The reaction O-[C3H9Si]* + Mo(NMe2)4 → O-Mo(NMe2)3* + [C3H9Si]NMe2 (Mo(NMe2)4 = tetrakis(dimethylamido)molybdenum) at a full inhibitor layer of (dimethylamino)trimethylsilane (bound by SiMe3(NMe2) + H* → SiC3H9* + C2H7N; 2.8 per nm²), less one molecule per cell, on amorphous SiO2 with 4.1 OH/nm² (1.45 nm² cell) was studied in HSE06-D3(BJ)//r²SCAN+rVV10 (remark: not checked against measurements; from a constrained structure, not a true saddle; one patch of a glass that a learned potential made; the slab has a lower form), where its ETS − E(separated reactants) equals 1.83 eV and its activation barrier from the adsorbed state equals 2.60 eV.